Simulation summary

Crystal; Symmetry; Method; Result
AuRa2; Pnnm; r2SCAN; Ra–Au nearest-neighbor distance 3.38 angstrom
RaPb3F8; I4/mmm; r2SCAN; "Pb–F nearest-neighbor distance 2.58 angstrom; Ra–F nearest-neighbor distance 2.72 angstrom"
Cs3In(SO4)3; R3c; r2SCAN; "S–O nearest-neighbor distance 1.46 angstrom; In–O nearest-neighbor distance 2.13 angstrom; Cs–O nearest-neighbor distance 3.05 angstrom"
TlH2PO4 (thallium dihydrogen phosphate); P21/c; r2SCAN; "H–O nearest-neighbor distance 1.03 angstrom; P–O nearest-neighbor distance 1.52 angstrom; Tl–O nearest-neighbor distance 2.82 angstrom"
La2TeO6 (lanthanum orthotellurate); P21/c; r2SCAN; "Te–O nearest-neighbor distance 1.91 angstrom; La–O nearest-neighbor distance 2.42 angstrom"
La2Rh4Bi3; Cmce; r2SCAN; "Rh–Bi nearest-neighbor distance 2.75 angstrom; La–Rh nearest-neighbor distance 2.90 angstrom"
AuBaGaIn2; Imm2; r2SCAN; "Au–Ga nearest-neighbor distance 2.71 angstrom; Au–In nearest-neighbor distance 2.76 angstrom; Ba–In nearest-neighbor distance 3.60 angstrom"
LaNi2Si4Y; Amm2; r2SCAN; "Ni–Si nearest-neighbor distance 2.25 angstrom; Y–Si nearest-neighbor distance 3.06 angstrom; La–Si nearest-neighbor distance 3.09 angstrom"
As2Ca4Se; Fd-3m; r2SCAN+rVV10; "Ca–As nearest-neighbor distance 2.90 angstrom; Ca–Se nearest-neighbor distance 2.92 angstrom"
SbSc2Se; Pnma; r2SCAN; "Sc–Se nearest-neighbor distance 2.62 angstrom; Sc–Sb nearest-neighbor distance 2.97 angstrom"
RbAt; Fm-3m; r2SCAN+rVV10; Rb–At nearest-neighbor distance 3.73 angstrom
Se3TaTeW; Pm; r2SCAN+rVV10; "W–Se nearest-neighbor distance 2.53 angstrom; Ta–Se nearest-neighbor distance 2.57 angstrom; W–Te nearest-neighbor distance 2.73 angstrom"
Au2NiSc; I-4m2; r2SCAN; "Ni–Au nearest-neighbor distance 2.79 angstrom; Sc–Au nearest-neighbor distance 2.79 angstrom"
Ba3Cd2Cu2Sb4; P-3m1; r2SCAN+rVV10; "Cu–Sb nearest-neighbor distance 2.70 angstrom; Cd–Sb nearest-neighbor distance 2.85 angstrom; Ba–Sb nearest-neighbor distance 3.46 angstrom"
Cs2In9Rb; I-4m2; r2SCAN; "smallest indium–indium separation d_min 2.79 angstrom; Rb–In nearest-neighbor distance 3.97 angstrom; smallest cesium–cesium separation d_min 4.12 angstrom"
F5KNiRh; Imma; r2SCAN+U; "Ni–F nearest-neighbor distance 1.98 angstrom; Rh–F nearest-neighbor distance 1.99 angstrom; K–F nearest-neighbor distance 2.70 angstrom"
CrFe5; Cmmm; r2SCAN; "smallest iron–iron separation d_min 2.46 angstrom; Cr–Fe nearest-neighbor distance 2.48 angstrom"
AgScSe2; R3m; r2SCAN; "Ag–Se nearest-neighbor distance 2.54 angstrom; Sc–Se nearest-neighbor distance 2.67 angstrom"
NbGe2; P6422; r2SCAN; "smallest germanium–germanium separation d_min 2.66 angstrom; Nb–Ge nearest-neighbor distance 2.69 angstrom"
ErYO2Br2; P4mm; r2SCAN+rVV10; "Er–O nearest-neighbor distance 2.20 angstrom; Y–O nearest-neighbor distance 2.22 angstrom; Er–Br nearest-neighbor distance 3.14 angstrom; Y–Br nearest-neighbor distance 3.14 angstrom"
TiCuZn2; F-43m; r2SCAN; "Cu–Zn nearest-neighbor distance 2.61 angstrom; Ti–Cu nearest-neighbor distance 2.61 angstrom; Ti–Zn nearest-neighbor distance 2.61 angstrom"
Sr5CaMg4; P4/mmm; r2SCAN; "Sr–Mg nearest-neighbor distance 3.62 angstrom; Sr–Ca nearest-neighbor distance 4.12 angstrom"
Zr3Cu4Zn2; P-3m1; r2SCAN; "Cu–Zn nearest-neighbor distance 2.48 angstrom; smallest copper–copper separation d_min 2.53 angstrom; Zr–Cu nearest-neighbor distance 2.62 angstrom"
C4H11N9O8; P-1; r2SCAN+rVV10; "H–O nearest-neighbor distance 0.97 angstrom; H–N nearest-neighbor distance 1.04 angstrom; O–N nearest-neighbor distance 1.22 angstrom; C–N nearest-neighbor distance 1.31 angstrom"
Hf2Fe2Zn; Immm; r2SCAN; "smallest iron–iron separation d_min 2.23 angstrom; Fe–Zn nearest-neighbor distance 2.51 angstrom; Hf–Fe nearest-neighbor distance 2.72 angstrom"
CSn2Ti4; I4/mmm; r2SCAN; "Ti–C nearest-neighbor distance 2.07 angstrom; Ti–Sn nearest-neighbor distance 2.87 angstrom"
AuPtSc2; P4/mmm; r2SCAN; "Sc–Pt nearest-neighbor distance 2.85 angstrom; Sc–Au nearest-neighbor distance 2.93 angstrom"
La12Fe6Zn; Immm; r2SCAN; "smallest iron–iron separation d_min 2.22 angstrom; La–Fe nearest-neighbor distance 2.83 angstrom; La–Zn nearest-neighbor distance 3.53 angstrom"
BCaPdPt3; P6/mmm; r2SCAN; "Pt–B nearest-neighbor distance 2.18 angstrom; Pd–Pt nearest-neighbor distance 2.77 angstrom; Ca–Pt nearest-neighbor distance 3.11 angstrom; Ca–Pd nearest-neighbor distance 3.14 angstrom"
BiCoZr2; P21/m; r2SCAN; "Zr–Co nearest-neighbor distance 2.60 angstrom; Co–Bi nearest-neighbor distance 2.74 angstrom"
Ag3Li2O6Pu; C2/m; r2SCAN; "Pu–O nearest-neighbor distance 2.01 angstrom; Ag–O nearest-neighbor distance 2.06 angstrom; Li–O nearest-neighbor distance 2.10 angstrom"
MnMoO3(SeO3)·H2O; P-1; r2SCAN+U; "H–O nearest-neighbor distance 0.98 angstrom; Se–O nearest-neighbor distance 1.66 angstrom; Mo–O nearest-neighbor distance 1.73 angstrom; Mn–O nearest-neighbor distance 2.09 angstrom"